Calculated properties

compound & space group & case & theory & remark & result \\
\hline
orthorhombic-I hafnium dioxide & Pbca & Ni on the Hf site (Ni_Hf) & r²SCAN with HSE06 band edges & - & emission width at 300 K (electron capture at charge -1) 0.58 eV \\
4H-carborundum & P63mc & Ga–F complex (Ga_Si–F_i) & DFT-HSE06 & - & metastable transition level above valence band (0/-1) 1.90 eV; metastable transition level below conduction band (0/-1) 1.24 eV; metastable transition level above valence band (-1/-2) 0.84 eV; metastable transition level below conduction band (-1/-2) 2.30 eV \\
ordered zinc-blende SiGe & - & Co_i migration, charge state +1, unpaired electrons: 2 & RPA+ on HSE06's orbitals & - & migration barrier (in all three dimensions) 0.72 eV \\
monoclinic In2Ag2TeSe3 & C2 & N on the Se site (N_Se), Wyckoff position 2b at (0, 0.76, 0.5) & DFT-HSE06 & - & transition level above valence band (0/-1) 0.05 eV; transition level below conduction band (0/-1) 0.88 eV \\
orthorhombic MoVAs2(001) surface & Pmc21 & top layer As, then Mo & DFT-r2SCAN & - & work function 5.11 eV \\
LaSiBO5 stillwellite & P31 & Al on the Si site (Al_Si) & DFT-HSE06 & further charges may be stable & transition level above valence band (+1/0) 0.46 eV; transition level below conduction band (+1/0) 6.72 eV; transition level above valence band (0/-1) 0.67 eV; transition level below conduction band (0/-1) 6.51 eV \\
orthorhombic ZnTmCsSe3 & Cmcm & N on the Se site (N_Se), multiplicity 4, Wyckoff letter c, fractional position 0, 0.95, 0.25 & DD-RSH-CAM & further charges may be stable; 4f levels left out & transition level above valence band (+3/0) 0.22 eV; transition level below conduction band (+3/0) 3.44 eV; transition level above valence band (0/-1) 0.88 eV; transition level below conduction band (0/-1) 2.78 eV \\
smithsonite (zinc(II) carbonate) & R-3c & In on the Zn site (In_Zn), under the most favorable growth conditions for the defect & r²SCAN with HSE06 band edges & further charges may be stable & formation energy with Fermi level in mid gap 0.18 eV \\